Formula, Symmetry, Case, Method, Remark, Highest zone-center phonon frequency [cm⁻¹]
ZrZnGa2, P4/mmm, under 1.5 GPa, HISS, without LO-TO splitting, 254
SnB2ZrS3O3, P1, -, r2SCAN meta-GGA, without LO-TO splitting, 1306
K2O, Pnma, -, DFT (PBEsol), without LO-TO splitting, 319
AuS2I, C222_1, -, HSE06+D3, without LO-TO splitting, 639